Crystal	Space group	Theory	Smallest vertical gap minus band gap by single-shot GW including spin-orbit effects [eV]
beta-KBiSe2	-	G0W0 from r2SCAN (with r2SCAN's spin-orbit coupling added)	0.31
CsLaS2	R-3m	G0W0 from r2SCAN (with r2SCAN's spin-orbit coupling added)	0.27
high-temperature hexagonal barium aluminum oxide	-	G0W0 from r2SCAN (with r2SCAN's spin-orbit coupling added)	0.15